First-principles data

rev-vdW-DF2 predicts that one sodium atom on free-standing monolayer 1H-TaS<sub>2</sub> with oxygen in place of one sulfur of the upper face (at the first-order saddle point of the penetration path) has a shortest Na–Ta distance d<sub>min</sub> of 3.15 Å and a ΔE<sub>def</sub>(sheet) of 4.87 eV.